DFT results

At the r2SCAN meta-GGA level, CsBeBrCl₂ (space group #9) (+1.2% uniaxial strain along [100]) shows a longest Cs–X distance (X = first-shell neighbor) of 3.682 angstrom and a mean strain normal to the load axis of -0.125 %.
According to HSE06 hybrid DFT, γ-CsPbI3 (space group Pnma) has a longest Cs–X distance (X = first-shell neighbor) of 4.469 angstrom.
At the r2SCAN meta-GGA level, CsBiN (space group C2/m) (+2% biaxial strain in the (010) plane) shows a longest Cs–X distance (X = first-shell neighbor) of 3.375 angstrom and a strain perpendicular to the (010) plane of -1.456 %.
At the r2SCAN meta-GGA level, Cs2SiS3 (space group C2/m) (-1.5% uniaxial strain along [010]) shows a longest Cs–X distance (X = first-shell neighbor) of 3.925 angstrom and a mean strain normal to the load axis of 0.298 %.
According to r2SCAN meta-GGA, Cs2MoO2S2 (space group C2/c) (-3.6% biaxial strain in the (001) plane) has a longest Cs–X distance (X = first-shell neighbor) of 3.077 angstrom and a strain perpendicular to the (001) plane of 3.106 %.
At the r2SCAN meta-GGA level, Cs3RbBr4 (space group Cmmm) shows a longest Cs–X distance (X = first-shell neighbor) of 3.688 angstrom.
According to r2SCAN meta-GGA, Cs₃H₂F (space group #71) (+0.75% biaxial strain in the (001) plane) has a longest Cs–X distance (X = first-shell neighbor) of 3.198 angstrom and a strain perpendicular to the (001) plane of -0.517 %.
At the r2SCAN meta-GGA level, CsRbLi₂Zn₂O₄ (space group #21) (-2% uniaxial strain along [001]) shows a longest Cs–X distance (X = first-shell neighbor) of 3.891 angstrom and a mean strain normal to the load axis of 0.458 %.
According to r2SCAN meta-GGA, CsRbLi2I4 (space group Imm2) (+2% biaxial strain in the (100) plane) has a longest Cs–X distance (X = first-shell neighbor) of 4.863 angstrom and a strain perpendicular to the (100) plane of -1.397 %.
According to r2SCAN meta-GGA, CsAuZnSe₂ (space group #67) has a longest Cs–X distance (X = first-shell neighbor) of 3.809 angstrom.
According to HSE06 hybrid DFT, Cs2AuCl (space group Cmcm) (+2.4% biaxial strain in the (001) plane) has a longest Cs–X distance (X = first-shell neighbor) of 3.722 angstrom and a strain perpendicular to the (001) plane of -1.936 %.
At the r2SCAN meta-GGA level, CsI₂ (space group #12) (+2% biaxial strain in the (100) plane) shows a longest Cs–X distance (X = first-shell neighbor) of 4.429 angstrom and a strain perpendicular to the (100) plane of -1.004 %.
According to HSE06 hybrid DFT, CsNa₂Bi (space group #59) has a longest Cs–X distance (X = first-shell neighbor) of 4.904 angstrom.
According to HSE06 hybrid DFT, Cs₂Cu₂Cl₂IBr (space group #38) (+3% uniaxial strain along [001]) has a longest Cs–X distance (X = first-shell neighbor) of 3.521 angstrom and a mean strain normal to the load axis of -0.964 %.
At the r2SCAN meta-GGA level, CsH₂N (space group #8) (+1% biaxial strain in the (100) plane) (remark: doubtful: two programs disagree under PBEsol) shows a longest Cs–X distance (X = first-shell neighbor) of 3.562 angstrom.
At the r2SCAN meta-GGA level, Cs₄AuCuAs₂ (space group #12) (at 6 GPa) shows a longest Cs–X distance (X = first-shell neighbor) of 4.073 angstrom and a relative volume change of -18.29 %.
At the r2SCAN meta-GGA level, Cs2CdS2 (space group Ibam) shows a longest Cs–X distance (X = first-shell neighbor) of 4.155 angstrom.